Calculated properties

compound; symmetry; case; method; remark; result
InAl6N7; R3m; +1% uniaxial strain along [0001]; r2SCAN+D3(BJ); -; cell volume per atom 11.1 Å³/atom
BaPdAlGa; R3m, No. 160; -; r2SCAN; -; "density ρ 5.559 g/cm³; average nearest-neighbor distance 2.764 Å; cell length a 4.410 Å; c 18.11 Å; mean distance between the aluminum site and the 6 closest atoms 2.677 Å"
HgGaAlTeS2Se; P1; -; PBEsol; -; formation energy from the elements -0.57 eV/atom
Y4Zr; I4/m; -; HSE06; -; computed band gap 0.00 eV
Ga3TeSe2; Cm; +0.5% biaxial strain in the (001) plane; r2SCAN+D3(BJ); without LO-TO splitting; highest-frequency Γ mode without LO–TO splitting 301 1/cm
HfAlC2; P4/mmm; -; r2SCAN-L; -; cell volume per atom 11.4 Å³/atom
Ga₆AsP₃Sb₂; P1, No. 1; -; PET-MAD-S 1.6+D3(BJ) (machine-learned potential); -; cell volume per atom 22.9 Å³/atom
Hf3Zr3Rh4Cu2; I4/mmm; -; PET-MAD-S 1.6 (machine-learned potential); -; formation energy from the elements -0.60 eV/atom